Simulation summary

| crystal | case | functional | remark | result |
|---|---|---|---|---|
| a 6-atom Ta cluster on monolayer MoSe2 | lowest form found, unreacted with the surface | rev-vdW-DF2 | the same calculation in r2SCAN+rVV10 missed its lab check; a larger cell may hold a lower, longer shape; rests on an intact structure that is metastable against reacting with the surface | adatom detachment energy (one atom, final state an isolated adatom) 4.87 eV |
| a 4-atom Ag cluster on bare InP(110) | lowest form found, unreacted with the surface | r2SCAN+rVV10 | this method missed its lab check; an atom lies within the surface; includes a change of depth between the clusters | adatom detachment energy (one atom, final state an isolated adatom) 0.90 eV; fragmentation energy, N → 2 + 2 atoms, both fragments adsorbed 0.10 eV |
| 5-atom tantalum cluster supported on bare β-Si3N4(0001) | lowest total energy among the structures sampled, no cluster-surface reaction | r2SCAN+rVV10 | this method missed its lab check; an atom lies within the surface; the intact adatom is only metastable; rests on an intact structure that is metastable against reacting with the surface; the surface is metastable, as it has a lower form; the flat form isn't level | adatom detachment energy (one atom, final state an isolated adatom) -1.42 eV |
| Fe4 cluster adsorbed on monolayer WS2 | lowest total energy among the structures sampled, no cluster-surface reaction | rev-vdW-DF2 | the same calculation in r2SCAN+rVV10 missed its lab check; rests on an intact structure that is metastable against reacting with the surface | adatom detachment energy (one atom, final state an isolated adatom) 1.80 eV; fragmentation energy, N → 2 + 2 atoms, both fragments adsorbed 2.46 eV |
| clean GaAs(110) surface with an adsorbed Mg_4 cluster | lowest total energy among the structures sampled, no cluster-surface reaction | rev-vdW-DF2 | the same calculation in r2SCAN+rVV10 missed its lab check; may include a change of the surface itself; a larger cell may hold a lower, longer shape; the flat form isn't level | adatom detachment energy (one atom, final state an isolated adatom) -0.20 eV |